Computed values

| Crystal | Space group | Functional | Result |
|---|---|---|---|
| TlCrSn2Cl8 | P-1 | r²SCAN+SOC | local orbital moment on Cr with [−0.69 1 −0.75] as the spin quantisation axis -0.016 μ_B; local orbital moment on Cr with [0.11 0.90 1] as the spin quantisation axis -0.015 μ_B |
| Mn2TaGe | No. 139 | r²SCAN+SOC | orbital moment of Mn for c-axis magnetisation 0.004 μ_B; orbital moment of Mn for a-axis magnetisation 0.020 μ_B |
| NbVO4 | No. 12 | r²SCAN+SOC | local orbital moment on Nb with [−0.35 −0.10 1] as the spin quantisation axis -0.003 μ_B; local orbital moment on V with [−0.35 −0.10 1] as the spin quantisation axis -0.035 μ_B; local orbital moment on Nb with [−0.02 1 0] as the spin quantisation axis -0.003 μ_B; local orbital moment on V with [−0.02 1 0] as the spin quantisation axis -0.040 μ_B |
| MgCrV(PO4)2F2 | No. 1 | r²SCAN+SOC | local orbital moment on Cr with [1 0.14 −0.02] as the spin quantisation axis -0.026 μ_B; local orbital moment on V with [1 0.14 −0.02] as the spin quantisation axis -0.039 μ_B; local orbital moment on Cr with [0.18 1 0.35] as the spin quantisation axis -0.026 μ_B; local orbital moment on V with [0.18 1 0.35] as the spin quantisation axis -0.036 μ_B |
| Fe2Ni8Al | No. 12 | r²SCAN+SOC | local orbital moment on Fe with [1 0 −0.81] as the spin quantisation axis 0.055 μ_B; μ_orb of Fe (spins ∥ b) 0.052 μ_B |
| Ti2MnPd9 | P4/mmm | r²SCAN+SOC | orbital moment of Mn for c-axis magnetisation 0.013 μ_B; orbital moment of Mn for a-axis magnetisation 0.013 μ_B |
| Na2MnRh2Se6 | No. 12 | r²SCAN+SOC | local orbital moment on Mn with [1 −0.44 0.27] as the spin quantisation axis 0.026 μ_B; local orbital moment on Rh with [1 −0.44 0.27] as the spin quantisation axis 0.004 μ_B; local orbital moment on Mn with [1 0.69 0.59] as the spin quantisation axis 0.026 μ_B; local orbital moment on Rh with [1 0.69 0.59] as the spin quantisation axis 0.000 μ_B |
| Nb2Co3Ir3 | No. 47 | r²SCAN+SOC | orbital moment of Nb for a-axis magnetisation 0.000 μ_B; orbital moment of Nb for c-axis magnetisation 0.003 μ_B |
| Hf4MnN2 | Cmcm | r²SCAN+SOC | orbital moment of Mn for a-axis magnetisation -0.010 μ_B |
| Sc2FeCuC | P4/mmm | r²SCAN+SOC | orbital moment of Fe for c-axis magnetisation 0.048 μ_B; orbital moment of Fe for a-axis magnetisation 0.025 μ_B |
| Cr2GeTe6 | P-31m | r²SCAN+SOC | orbital moment of Cr for c-axis magnetisation 0.020 μ_B; orbital moment of Ge for c-axis magnetisation -0.003 μ_B; orbital moment of Te for c-axis magnetisation 0.023 μ_B; orbital magnetic moment of chromium with spins along [1 −1 0] 0.004 μ_B; orbital magnetic moment of germanium with spins along [1 −1 0] -0.001 μ_B; orbital magnetic moment of tellurium with spins along [1 −1 0] 0.018 μ_B |
| TlMnScF6 | No. 149 | r²SCAN+SOC | orbital moment of Mn for c-axis magnetisation 0.002 μ_B; orbital magnetic moment of manganese with spins along [1 −1 0] 0.002 μ_B |
| Zr6MnSb2 | No. 189 | r²SCAN+SOC | orbital moment of Mn for c-axis magnetisation -0.003 μ_B; orbital magnetic moment of manganese with spins along [210] -0.007 μ_B |
| La2Mg2Ni15 | No. 166 | r²SCAN+SOC | orbital moment of La for c-axis magnetisation -0.009 μ_B; orbital moment of La for a-axis magnetisation -0.007 μ_B |
| NbMnNiPt | Pmmm | r²SCAN+SOC | μ_orb of Nb (spins ∥ b) -0.005 μ_B; μ_orb of Mn (spins ∥ b) 0.019 μ_B; μ_orb of Pt (spins ∥ b) 0.010 μ_B; orbital moment of Mn for c-axis magnetisation 0.022 μ_B |
| YCr3Fe9 | Imm2 | r²SCAN+SOC | local orbital moment on Y with [0 −0.38 1] as the spin quantisation axis -0.007 μ_B; orbital moment of Y for a-axis magnetisation -0.005 μ_B |
| Na2MgMn2O6 | No. 148 | r²SCAN+SOC | orbital moment of Mn for c-axis magnetisation -0.014 μ_B; orbital moment of O for c-axis magnetisation 0.002 μ_B; orbital moment of Mn for a-axis magnetisation -0.012 μ_B; orbital moment of O for a-axis magnetisation 0.002 μ_B |
| HfNbMn4 | No. 216 | r²SCAN+SOC | orbital magnetic moment of hafnium with spins along [110] 0.013 μ_B; orbital magnetic moment of niobium with spins along [110] -0.029 μ_B; orbital magnetic moment of manganese with spins along [110] -0.008 μ_B; local orbital moment on Hf with [−1 1 −0.87] as the spin quantisation axis -0.014 μ_B; local orbital moment on Nb with [−1 1 −0.87] as the spin quantisation axis -0.024 μ_B; local orbital moment on Mn with [−1 1 −0.87] as the spin quantisation axis -0.005 μ_B |
| Hf2CrIr | P4/mmm | r²SCAN+SOC | orbital moment of Hf for c-axis magnetisation -0.037 μ_B; orbital moment of Ir for c-axis magnetisation 0.015 μ_B; orbital moment of Hf for a-axis magnetisation -0.023 μ_B |
| Fe2Pd2Pt5 | No. 12 | r²SCAN+SOC | local orbital moment on Fe with [1 0 −0.23] as the spin quantisation axis 0.068 μ_B; local orbital moment on Pd with [1 0 −0.23] as the spin quantisation axis 0.012 μ_B; orbital magnetic moment of iron with spins along [304] 0.047 μ_B; orbital magnetic moment of palladium with spins along [304] 0.002 μ_B |
| WFe14Si | No. 65 | r²SCAN+SOC | μ_orb of W (spins ∥ b) 0.030 μ_B; orbital moment of W for c-axis magnetisation 0.065 μ_B; orbital moment of Si for c-axis magnetisation -0.003 μ_B |
| Hf3Co2NiGa3 | No. 189 | r²SCAN+SOC | orbital moment of Co for c-axis magnetisation 0.049 μ_B |
| WFeCo2 | No. 123 | r²SCAN+SOC | orbital moment of W for c-axis magnetisation -0.003 μ_B; orbital moment of W for a-axis magnetisation 0.000 μ_B; orbital moment of Fe for a-axis magnetisation 0.047 μ_B; orbital moment of Co for a-axis magnetisation -0.001 μ_B |
| EuReH9 | No. 194 | r²SCAN+SOC | orbital moment of Eu for c-axis magnetisation -0.008 μ_B; orbital moment of Eu for a-axis magnetisation -0.022 μ_B |